{"formula": "monoclinic Ca₂CuP₂", "sg": "C2/m", "xc": "DFT-r2SCAN", "reflectance trough wavelength [nm]": 630, "dip reflectance [%]": 34}
{"formula": "cubic YPtAgAu", "sg": "F-43m", "xc": "DFT-r2SCAN", "Bader volume averaged over Y sites [Å³]": 13.7, "Bader volume averaged over Pt sites [Å³]": 23.8, "Bader volume averaged over Ag sites [Å³]": 17.6, "Bader volume averaged over Au sites [Å³]": 22.7}
{"formula": "tetragonal HfTaSi", "sg": "I4/mmm", "xc": "DFT-r2SCAN", "modulus of rigidity [GPa]": 74.1, "elastic modulus (E) [GPa]": 195, "lateral contraction ratio ν": 0.31, "density [g/cc]": 12.1, "modulus of hydrostatic compression [GPa]": 173, "universal anisotropy index (5G_V/G_R + K_V/K_R − 6)": 5.3}
{"formula": "tetragonal YCo₂GeSi", "sg": "I4mm", "xc": "DFT-r2SCAN", "bulk modulus [GPa]": 148}
{"formula": "monoclinic Au₃GaSn", "sg": "P2₁/m", "xc": "DFT-r2SCAN", "lightness in the CIE L*a*b* color space": 87, "CIELAB a*": 1, "b*": 3, "chroma in the CIE L*a*b* colour space": 3}
{"formula": "Sr2Pd2Si", "sg": "Fdd2", "xc": "DFT-r2SCAN", "ρλ along the worst axis [×10⁻¹⁶ Ω m²]": 236}
{"formula": "monoclinic Cs₂RbGdF₆", "sg": "P2₁/c", "xc": "DFT-r2SCAN", "m_e* (DOS) [m0]": 26, "effective density of states in the conduction band at 300 K [cm^-3]": 3.3e+21, "splitting between the lowest CB and the next like-spin CB [eV]": 0.00, "energy separation to the opposite-spin conduction band minimum [eV]": 0.04, "hole effective mass m_h* [m0]": 20, "hole DOS effective mass [m0]": 21}
{"formula": "tetragonal BaSrCa₂Pt", "sg": "P4/mmm", "xc": "DFT-r2SCAN", "number of electrons outside the atoms per formula unit": 0.22}
{"formula": "Hf3SnB", "sg": "Cmcm", "xc": "DFT-r2SCAN", "free-carrier plasma frequency [eV]": 4.12, "root-mean-square Fermi velocity [×10⁵ m/s]": 5.24, "figure of merit ρ_0λ [×10⁻¹⁶ Ω m²]": 15.5, "lowest plasma frequency ω_p [eV]": 2.92, "largest principal plasma frequency [eV]": 5.74, "product of bulk resistivity and mean free path (ρ_0λ) along the optimal axis [×10⁻¹⁶ Ω m²]": 8.28}
{"formula": "tetragonal Ta₂RuSi₂", "sg": "P4/mbm", "xc": "DFT-r2SCAN", "atomic volume [Å³/atom]": 15}
{"formula": "monoclinic Sc₆CuIn₃", "sg": "P2₁/m", "xc": "DFT-r2SCAN", "atomic volume [Å³/atom]": 22}
{"formula": "tetragonal Sr₂Rh₄InBi₃", "sg": "P-4m2", "xc": "DFT-r2SCAN", "atomic volume [Å³/atom]": 24}